Computed values

Within LAK on r2SCAN geometries, Ta-doped InGaZnO4 (R3m, 25% of In sites substituted, 3.1×10²¹ cm⁻³) (non-SOC calculation, crystal with distinct Ga and Zn layers, ordered array of charge-neutral dopants, undoped lattice constants from r2SCAN) (remark: not checked against measurements) is found to have an energy shift of the top of the valence band on doping, with the cores of the host atoms lined up of 0.051 eV, a spectral weight PKm(k) of the valence band edge state of 97 %, a projection of the VBM state onto Ta of 0.1 %, an exchange splitting of the valence band maximum (minority minus majority spin) of 0.001 eV, a CBM shift upon doping, with host-core alignment of 0.049 eV and a retained spectral weight at the conduction band minimum (CBM) of 89 %. Within r2SCAN on r2SCAN+rVV10 geometries, 2H-MoS2 (P63/mmc) with As on 2.08% of the S sites (7.7×10²⁰ cm⁻³) (bulk layered crystal, periodic array of neutral dopants, at the undoped r2SCAN+rVV10 lattice, no spin-orbit coupling) (remark: not checked against measurements) is found to have an energy shift of the top of the valence band on doping, with the cores of the host atoms lined up of 0.076 eV, a spectral weight PKm(k) of the valence band edge state of 96 %, a projection of the VBM state onto As of 2.2 %, a CBM shift upon doping, with host-core alignment of 0.018 eV, a retained spectral weight at the conduction band minimum (CBM) of 97 % and an arsenic character of the conduction band edge of 0.2 %. Ge (Fd-3m) doped with 1.85 at.% substitutional Si (8.1×10²⁰ cm⁻³) (periodic charge-neutral doping, pristine r2SCAN lattice constants, SOC not included, using the L-valley conduction band edge) was studied in DFT-r2SCAN (remark: not checked against measurements), where its energy shift of the top of the valence band on doping, with the cores of the host atoms lined up equals -0.012 eV, its spectral weight PKm(k) of the valence band edge state equals 100 %, its projection of the VBM state onto Si equals 1.1 %, its CBM shift upon doping, with host-core alignment equals 0.004 eV, its retained spectral weight at the conduction band minimum (CBM) equals 100 % and its silicon character of the conduction band edge equals 1.5 %. Within HSE06 on r2SCAN geometries, 4H-SiC (P63mc) with Al on 1.56% of the Si sites (7.6×10²⁰ cm⁻³) (periodic array of neutral dopants, site beside 4 C (hexagonal), at the undoped r2SCAN lattice, site symmetry 3m, no spin-orbit coupling) (remark: not checked against measurements; another form is close in energy, and other methods may prefer it) is found to have an energy shift of the top of the valence band on doping, with the cores of the host atoms lined up of 0.110 eV, a spectral weight PKm(k) of the valence band edge state of 91 %, a projection of the VBM state onto Al of 1.6 %, a CBM shift upon doping, with host-core alignment of 0.041 eV, a retained spectral weight at the conduction band minimum (CBM) of 100 % and an aluminum character of the conduction band edge of 0.5 %. zinc-blende SiC (3C, F-43m) with 3.12% In substitution on the C sublattice (1.5×10²¹ dopants/cm³) (neutral dopants on a regular lattice, r2SCAN cell of the dopant-free crystal, SOC off) was studied in DFT-r2SCAN (remark: not checked against measurements), where its energy shift of the top of the valence band on doping, with the cores of the host atoms lined up equals -0.279 eV, its spectral weight PKm(k) of the valence band edge state equals 79 %, its projection of the VBM state onto In equals 1.8 %, its exchange splitting of the valence band maximum (minority minus majority spin) equals 0.023 eV, its CBM shift upon doping, with host-core alignment equals 0.043 eV and its retained spectral weight at the conduction band minimum (CBM) equals 93 %. Within LAK on r2SCAN+rVV10 geometries, 2H-phase MoS2 (P63/mmc) with 4.17% Nb-for-Mo substitution (dopant concentration 7.7×10²⁰ cm⁻³) (layered bulk, neutral dopants in a periodic supercell, undoped r2SCAN+rVV10 lattice parameters, without SOC) (remark: not checked against measurements) is found to have an energy shift of the top of the valence band on doping, with the cores of the host atoms lined up of 0.080 eV, a spectral weight PKm(k) of the valence band edge state of 96 %, a projection of the VBM state onto Nb of 2.7 %, a CBM shift upon doping, with host-core alignment of 0.034 eV, a retained spectral weight at the conduction band minimum (CBM) of 97 % and a niobium character of the conduction band edge of 0.4 %. Within TASK on r2SCAN geometries, monoclinic β-Ga2O3 (C2/m) with 4.17% of the Ga atoms replaced by La (1.6×10²¹ cm⁻³) (periodically repeated neutral dopants, site with 6 O neighbors and point symmetry m, r2SCAN lattice constants of the pristine host, no SOC) (remark: not checked against measurements) is found to have an energy shift of the top of the valence band on doping, with the cores of the host atoms lined up of -0.007 eV, a spectral weight PKm(k) of the valence band edge state of 84 %, a projection of the VBM state onto La of 0.5 %, a CBM shift upon doping, with host-core alignment of 0.156 eV, a retained spectral weight at the conduction band minimum (CBM) of 91 % and a lanthanum character of the conduction band edge of 0.5 %. selenium-doped SnO2 (space group P42/mnm) with 2.08% of the oxygen substituted (1.1×10²¹ dopant atoms/cm³) (periodic array of neutral dopants, at the undoped r2SCAN lattice, site symmetry m, no spin-orbit coupling) was studied in HSE06 on r2SCAN geometries (remark: not checked against measurements; another form is close in energy, and other methods may prefer it), where its energy shift of the top of the valence band on doping, with the cores of the host atoms lined up equals -0.074 eV, its spectral weight PKm(k) of the valence band edge state equals 87 %, its projection of the VBM state onto Se equals 0.8 %, its CBM shift upon doping, with host-core alignment equals 0.117 eV, its retained spectral weight at the conduction band minimum (CBM) equals 96 % and its selenium character of the conduction band edge equals 2.0 %. 2H-phase MoSe2 (P63/mmc) with 2.08% Cl-for-Se substitution (dopant concentration 6.7×10²⁰ cm⁻³) (layered bulk, neutral dopants in a periodic supercell, undoped r2SCAN+rVV10 lattice parameters, without SOC) was studied in TASK on r2SCAN+rVV10 geometries (remark: not checked against measurements; its carriers are neither clearly free nor bound), where its energy shift of the top of the valence band on doping, with the cores of the host atoms lined up equals -0.023 eV, its spectral weight PKm(k) of the valence band edge state equals 99 % and its projection of the VBM state onto Cl equals 0.2 %. Within TASK on r2SCAN geometries, GaAs (F-43m) with O on 1.56% of the As sites (3.4×10²⁰ cm⁻³) (periodic array of neutral dopants, at the undoped r2SCAN lattice, no spin-orbit coupling) (remark: not checked against measurements) is found to have an energy shift of the top of the valence band on doping, with the cores of the host atoms lined up of -0.035 eV, a spectral weight PKm(k) of the valence band edge state of 96 % and a projection of the VBM state onto O of 0.4 %. 2H-phase MoS2 (P63/mmc) with 2% Ta-for-Mo substitution (dopant concentration 3.7×10²⁰ cm⁻³) (layered bulk, neutral dopants in a periodic supercell, undoped r2SCAN+rVV10 lattice parameters, without SOC) was studied in r2SCAN on r2SCAN+rVV10 geometries (remark: not checked against measurements), where its energy shift of the top of the valence band on doping, with the cores of the host atoms lined up equals 0.041 eV, its spectral weight PKm(k) of the valence band edge state equals 97 %, its projection of the VBM state onto Ta equals 1.5 %, its CBM shift upon doping, with host-core alignment equals 0.017 eV, its retained spectral weight at the conduction band minimum (CBM) equals 98 % and its tantalum character of the conduction band edge equals 0.2 %. SiGe (space group F-43m) doped with Pb to 1.5×10²¹ cm⁻³ (6.25% substitution of Si) (non-SOC calculation, ordered alloy host at its undoped r2SCAN lattice constants, periodic neutral impurity array) was studied in TASK on r2SCAN geometries (remark: not checked against measurements), where its energy shift of the top of the valence band on doping, with the cores of the host atoms lined up equals 0.112 eV, its spectral weight PKm(k) of the valence band edge state equals 93 %, its projection of the VBM state onto Pb equals 6.6 %, its CBM shift upon doping, with host-core alignment equals -0.005 eV, its retained spectral weight at the conduction band minimum (CBM) equals 96 % and its lead character of the conduction band edge equals 4.6 %. Within HSE06 on r2SCAN geometries, F-43m InAs containing 6.6×10²⁰ cm⁻³ of Sn_In defects (3.7% of In sites) (periodically repeated neutral impurity, at the pure host's r2SCAN+rVV10 lattice constants, SOC not included) (remark: not checked against measurements) is found to have an energy shift of the top of the valence band on doping, with the cores of the host atoms lined up of -0.046 eV, a spectral weight PKm(k) of the valence band edge state of 99 %, a projection of the VBM state onto Sn of 0.6 %, a CBM shift upon doping, with host-core alignment of -0.160 eV, a retained spectral weight at the conduction band minimum (CBM) of 95 % and a tin character of the conduction band edge of 4.4 %. Within HSE06 on r2SCAN geometries, Sb-substituted 4H-SiC (P63mc, 6.25% of Si atoms replaced, dopant density 3.0×10²¹ cm⁻³) (charge-neutral periodic doping, quasicubic site bonded to 4 carbon atoms, cell fixed to the undoped r2SCAN lattice, dopant site symmetry 3m, no spin-orbit interaction) (remark: not checked against measurements; another form is close in energy, and other methods may prefer it) is found to have an energy shift of the top of the valence band on doping, with the cores of the host atoms lined up of -0.099 eV, a spectral weight PKm(k) of the valence band edge state of 97 %, a projection of the VBM state onto Sb of 3.1 %, a CBM shift upon doping, with host-core alignment of -0.271 eV, a retained spectral weight at the conduction band minimum (CBM) of 97 % and an antimony character of the conduction band edge of 17 %. Within LAK on r2SCAN geometries, bulk ZnO (P63mc) in which beryllium occupies 6.25% of the zinc positions (impurity density 2.6×10²¹ cm⁻³) (neutral dopants on a regular lattice, r2SCAN cell of the dopant-free crystal, SOC off) (remark: not checked against measurements) is found to have an energy shift of the top of the valence band on doping, with the cores of the host atoms lined up of -0.070 eV, a spectral weight PKm(k) of the valence band edge state of 87 %, a projection of the VBM state onto Be of 0.0 %, a CBM shift upon doping, with host-core alignment of 0.035 eV, a retained spectral weight at the conduction band minimum (CBM) of 99 % and a beryllium character of the conduction band edge of 1.9 %. P6_3mc GaN with a substitutional Ge_Ga concentration of 6.1×10²⁰ cm⁻³ (1.39% of Ga sites) (neutral dopants on a regular lattice, r2SCAN cell of the dopant-free crystal, SOC off) was studied in TASK on r2SCAN geometries (remark: not checked against measurements), where its energy shift of the top of the valence band on doping, with the cores of the host atoms lined up equals -0.031 eV, its spectral weight PKm(k) of the valence band edge state equals 99 %, its projection of the VBM state onto Ge equals 0.1 %, its CBM shift upon doping, with host-core alignment equals -0.078 eV, its retained spectral weight at the conduction band minimum (CBM) equals 99 % and its germanium character of the conduction band edge equals 1.3 %. F-43m GaAs containing 8.1×10²⁰ cm⁻³ of Be_Ga defects (3.7% of Ga sites) (neutral dopants on a regular lattice, r2SCAN cell of the dopant-free crystal, SOC off) was studied in TASK on r2SCAN geometries (remark: not checked against measurements), where its energy shift of the top of the valence band on doping, with the cores of the host atoms lined up equals 0.060 eV, its spectral weight PKm(k) of the valence band edge state equals 99 %, its projection of the VBM state onto Be equals 0.6 %, its CBM shift upon doping, with host-core alignment equals 0.083 eV, its retained spectral weight at the conduction band minimum (CBM) equals 96 % and its beryllium character of the conduction band edge equals 0.3 %. Within HSE06 on r2SCAN geometries, Si-doped InGaZnO4 (R3m, 11.1% of Ga sites substituted, 1.4×10²¹ cm⁻³) (non-SOC calculation, crystal with distinct Ga and Zn layers, ordered array of charge-neutral dopants, undoped lattice constants from r2SCAN) (remark: not checked against measurements) is found to have an energy shift of the top of the valence band on doping, with the cores of the host atoms lined up of -0.069 eV, a spectral weight PKm(k) of the valence band edge state of 96 %, a projection of the VBM state onto Si of 0.1 %, a CBM shift upon doping, with host-core alignment of -0.200 eV, a retained spectral weight at the conduction band minimum (CBM) of 99 % and a silicon character of the conduction band edge of 1.4 %. heavily gallium-doped 3C-SiC (F-43m) with 0.926% carbon-site substitution (4.5×10²⁰ cm⁻³) (neutral dopants on a regular lattice, r2SCAN cell of the dopant-free crystal, SOC off) was studied in LAK on r2SCAN geometries (remark: not checked against measurements), where its energy shift of the top of the valence band on doping, with the cores of the host atoms lined up equals -0.071 eV, its spectral weight PKm(k) of the valence band edge state equals 86 %, its projection of the VBM state onto Ga equals 0.8 %, its exchange splitting of the valence band maximum (minority minus majority spin) equals 0.010 eV, its CBM shift upon doping, with host-core alignment equals 0.003 eV and its retained spectral weight at the conduction band minimum (CBM) equals 99 %. InP (F-43m) with C on 6.25% of the P sites (1.2×10²¹ cm⁻³) (periodic array of neutral dopants, at the undoped r2SCAN+rVV10 lattice, no spin-orbit coupling) was studied in HSE06 on r2SCAN geometries (remark: not checked against measurements), where its energy shift of the top of the valence band on doping, with the cores of the host atoms lined up equals 0.110 eV, its spectral weight PKm(k) of the valence band edge state equals 98 %, its projection of the VBM state onto C equals 5.0 %, its CBM shift upon doping, with host-core alignment equals -0.113 eV, its retained spectral weight at the conduction band minimum (CBM) equals 96 % and its carbon character of the conduction band edge equals 4.2 %. SiGe (F-43m) with Sn on 1.56% of the Ge sites (3.7×10²⁰ cm⁻³) (ordered alloy, periodic array of neutral dopants, at the undoped r2SCAN lattice, no spin-orbit coupling) was studied in LAK on r2SCAN geometries (remark: not checked against measurements), where its energy shift of the top of the valence band on doping, with the cores of the host atoms lined up equals 0.014 eV, its spectral weight PKm(k) of the valence band edge state equals 99 %, its projection of the VBM state onto Sn equals 1.8 %, its CBM shift upon doping, with host-core alignment equals 0.001 eV, its retained spectral weight at the conduction band minimum (CBM) equals 99 % and its tin character of the conduction band edge equals 0.9 %.